reconstructed, initially clean β-Si₃N₄(0001) slab with 3 F substituted for each of 1.3 N atoms per nm², removal of one surface atom as SiF4(g), periodic surface cell, 1.50 nm² in area | r²SCAN+rVV10 (remark: not checked against measurements; a rebuilt layer, which a real surface needn't reach; an upper bound) | minimum removal energy over the sites sampled, any ligands coming from the surface: 10.00 eV
Au in Fm3̄m, free-standing [100] NW (diameter 0.87 nm), 14-atom repeat unit | RPBE on rescaled r²SCAN geometries (remark: not checked against measurements; partly reconstructed from the ideal cut) | energy per atom relative to the bulk crystal at 0 K: 0.384 eV atom⁻¹ | surface excess energy based on nominal area at 0 K: 0.74 J/m²
polar orthorhombic (Pca21) ZrO₂ with Ce on 6.25% of the cation sites, film orientation (111), biaxial strain +3%, one Zr₃₀Ce₂O₆₄ SQS, switching path: uniform, via Pbcm, oxygen through the cation planes | DFT-LDA (remark: the same calculation in r2SCAN+rVV10 missed its lab check; real films switch at far lower fields) | intrinsic coercive field from max. dE/dP along the path, forward switching: 16.3 MV/cm | theoretical intrinsic coercivity from the steepest slope of the polarization-reversal path, backward: 16.5 MV/cm
amorphous InZnO_x (In/Zn = 1/3), O atom (bonded to 4 Zn; 3.02 Å from the defect) at an O vacancy (charge +2; the missing O was bonded to 4 Zn; nearest metals Zn at 2.4 Å, Zn at 2.5 Å, Zn at 2.5 Å, Zn at 2.6 Å and Zn at 2.8 Å) | LAK on r²SCAN geometries (remark: such values missed their lab check; a learned potential made the glass) | electric quadrupole coupling constant C_Q of the O-17 nucleus: 0.96 MHz